Crystal	System	Method	Remark	Result
B2 on Ir(211)	-	optB88-vdW//rev-vdW-DF2	the same calculation in rev-vdW-DF2 missed its lab check	ΔE_form (ref. BH3(g) and H2(g)) -2.89 eV
clean NiSi(010) surface (indexed in Pnma with b as the shortest axis)	surface Ni atom (bonded to H and 5 Si, and to Si of the adsorbate; 0.2 Å above the adsorbate-free surface's top heavy atom) beside intact adsorbed SiH3, adsorbed at a surface density of 0.89 × 10¹⁴ per cm²	r2SCAN on r2SCAN+rVV10 geometries	the thin slab distorts; the surface is metastable, as it has a lower form; at best metastable, as a reacted form is lower	ground-state Bader charge of Ni -0.20 e; Bader atomic charge q(Ni) in the core-hole final state, hole charge counted 0.12 e
gaseous Ir(OAc)3⁺	doublet, cation of: tris(acetato)iridium	ωB97X-D3(BJ)	-	Hirshfeld atomic charge of Ir 0.66 e; Hirshfeld charge on each acetato ligand 0.11 e; Hirshfeld spin population ρ_spin(Ir) 0.83; Hirshfeld spin population on each acetato ligand 0.06
amorphous Al2O3 with 7.2 OH per nm², carrying the product of O-H* + Ru(tmm)(CO)3 → O-Ru(CO)3(tmm·H)*	reaction Ru(CO)3(tmm·H)* + H2 → RuH(CO)3* + tmm·H2, 1.11 nm² cell	r2SCAN+rVV10	one patch of a glass that a learned potential made; the precursor's own reaction is doubtful; the slab has a lower form	d_Ru-H (new bond, product state) 1.62 Å
amorphous indium gallium zinc oxide with an atomic ratio of In:Ga:Zn = 1:2:1	O atom (of a hydroxyl; neighbours Ga at 2.05 Å (which has 5 O), Ga at 2.20 Å (4 O), In at 2.40 Å (7 O); H at 0.984 Å; 0.98 Å from the defect) at interstitial H (charge -1; as a hydroxyl; nearest metals Ga at 2.5 Å, Ga at 2.6 Å, Ga at 2.6 Å, Ga at 2.6 Å and In at 2.6 Å)	DFT-r2SCAN	such values missed their lab check; a learned potential made the glass; metals trap two of the electrons, and in HSE06 such forms are almost never as stable as charge +1; the sign means little, as η is near 1	nuclear quadrupole coupling constant C_Q of ¹⁷O 4.59 MHz; electric field gradient asymmetry parameter 0.94
bond scission of adsorbed SiI(CH3)3 that gives Si(CH3)3* and I* on copper (111)	-	rev-vdW-DF2	this method missed its lab check	activation barrier relative to the adsorbed reactant 0.70 eV; Ea,app (from the gas-phase reactant) 0.03 eV
O-deficient orthorhombic Pca2_1 HfO2 with uncompensated vacancies on 1.56% of the O sites	clamping: polar-phase (111) plane at 0% biaxial strain, orientation: lowest in energy for this phase, cell: Hf32O63	HSE06 on r2SCAN+rVV10 geometries	not checked against measurements	computed Eg (counting any defect levels) 2.76 eV
breakup of the free Sn(NH2)4⁻ ion into separated Sn(NH2)3 and NH2⁻ fragments	-	ωB97M-V//ωB97X-D3(BJ)	not checked against measurements	D(0 K) 2.49 eV
Ag(111) with 0.9×10¹⁴ Cl/cm² on its terrace	etch step *Ag + *Cl → AgCl(g) (the Ag is an adatom, and takes Cl from the terrace), in-plane supercell area: 1.15 nm2	transition-state theory on r2SCAN+rVV10	not checked against measurements; the products lie above the transition state; the saddle may be that of another motion	log10 of the first-order rate constant k (s⁻¹) for crossing the barrier at 25 °C 10.9; log10 of the first-order rate constant k (s⁻¹) for crossing the barrier at 250 °C 11.5; log10 of the first-order rate constant k (s⁻¹) for crossing the barrier at 600 °C 11.9
gaseous CCl	name: chloromethylidyne radical	binary-encounter-Bethe (BEB) theory on Hartree-Fock orbitals with an ωB97M-V threshold	not checked against measurements	electron-impact ionisation rate coefficient for Maxwellian electrons at kT = 2 eV 1.3e-16 m³/s; electron-impact ionisation rate coefficient for Maxwellian electrons at kT = 3 eV 9.9e-16 m³/s; electron-impact ionisation rate coefficient for Maxwellian electrons at kT = 5 eV 6.4e-15 m³/s; electron-impact ionisation rate coefficient for Maxwellian electrons at kT = 10 eV 3.3e-14 m³/s
hcp Ru(0001) / fluorite PtAl2(110) junction	lowest layer listed first, 15 and 4 surface cells matched, strain within 1.5%, close-packed rows parallel	RPBE	the same calculation in r2SCAN missed its lab check; an idealized interface; a lower structure may exist	Wad of the Ru/PtAl2 interface with Ru below 3.21 J m⁻²
Si	point defect Ru_i, charge +1, spin 1/2, about D2d symmetry, nucleus: Si with 4 Si at 2.35 Å, 5.95 Å from the atom with the most spin, mean of 4 alike	DD-PBE0 on HSE06 geometries	the isotropic part lacks core polarization	²⁹Si Fermi contact term -5.21 MHz; ²⁹Si anisotropic hyperfine parameter b (with A∥ = a + 2b) -0.79 MHz